Ta2O5 in C2/m, -1.5% isotropic strain within the (001) plane / DFT (LDA) / longest distance from Ta to its first shell of neighbours 2.129 Å / strain normal to the (001) plane 1.749 %
TaNbSe5 in Cm, uniaxial strain ε = +3% along [001] / DFT-PBE / longest distance from Ta to its first shell of neighbours 2.578 Å / mean transverse strain -0.019 %